DFT results

- Li2CoN [C2/m]: r2SCAN elongation of the equilibrium shape 1.63, flatness of the equilibrium shape 1.11, share of the equilibrium shape on its main form of face 34 %, mean surface energy of the equilibrium shape 0.71 J/m², formation energy of a 5 nm particle -0.266 eV per atom, sphericity of the equilibrium shape 0.86
- LaZr2N3 [#194]: r2SCAN elongation of the equilibrium shape 1, flatness of the equilibrium shape 1, mean surface energy of the equilibrium shape 1.61 J/m², formation energy of a 5 nm particle -1.631 eV per atom, sphericity of the equilibrium shape 0.92
- Hf12Si13 [#59]: r2SCAN elongation of the equilibrium shape 1.1, flatness of the equilibrium shape 1.1, mean surface energy of the equilibrium shape 1.73 J/m², formation energy of a 5 nm particle -0.569 eV per atom, sphericity of the equilibrium shape 0.87
- Fe2Pd5 [#15]: r2SCAN elongation of the equilibrium shape 1.01, flatness of the equilibrium shape 1.04, share of the equilibrium shape on its main form of face 18 %, mean surface energy of the equilibrium shape 1.66 J/m², formation energy of a 5 nm particle 0.060 eV per atom, sphericity of the equilibrium shape 0.95
- BiSbO3 [Pna21]: r2SCAN elongation of the equilibrium shape 1.76
- Sc5SiSe4 [I4/m]: r2SCAN+rVV10 elongation of the equilibrium shape 1, flatness of the equilibrium shape 1, mean surface energy of the equilibrium shape 0.80 J/m², formation energy of a 5 nm particle -1.548 eV per atom, sphericity of the equilibrium shape 0.84
- YMoO3 [#62]: r2SCAN+U+rVV10 elongation of the equilibrium shape 1.01, flatness of the equilibrium shape 1.03, share of the equilibrium shape on its main form of face 50 %, mean surface energy of the equilibrium shape 1.90 J/m², formation energy of a 5 nm particle -2.800 eV per atom, sphericity of the equilibrium shape 0.95
- InSn3Bi [P21/m]: r2SCAN+rVV10 (remark: with most of the surface rearranged) elongation of the equilibrium shape 1.06, flatness of the equilibrium shape 1.08, share of the equilibrium shape on its main form of face 18 %, mean surface energy of the equilibrium shape 0.49 J/m², formation energy of a 5 nm particle 0.225 eV per atom, sphericity of the equilibrium shape 0.96
- Hf3GaC2 [#194]: r2SCAN elongation of the equilibrium shape 1.14, flatness of the equilibrium shape 1, share of the equilibrium shape on its main form of face 46 %, mean surface energy of the equilibrium shape 2.26 J/m², formation energy of a 5 nm particle -0.679 eV per atom, sphericity of the equilibrium shape 0.92
- Na2EuInSb2 [Pmc21]: r2SCAN+rVV10 elongation of the equilibrium shape 1.02, flatness of the equilibrium shape 1.02, share of the equilibrium shape on its main form of face 44 %, mean surface energy of the equilibrium shape 0.41 J/m², formation energy of a 5 nm particle -0.565 eV per atom, sphericity of the equilibrium shape 0.92
- AgPdTeO6 [#163]: r2SCAN elongation of the equilibrium shape 1, flatness of the equilibrium shape 1.81, mean surface energy of the equilibrium shape 0.79 J/m², formation energy of a 5 nm particle -0.556 eV per atom, sphericity of the equilibrium shape 0.88
- Y2Zr2N3 [#12]: r2SCAN elongation of the equilibrium shape 1.18, flatness of the equilibrium shape 1, share of the equilibrium shape on its main form of face 67 %, mean surface energy of the equilibrium shape 1.40 J/m², formation energy of a 5 nm particle -1.477 eV per atom, sphericity of the equilibrium shape 0.83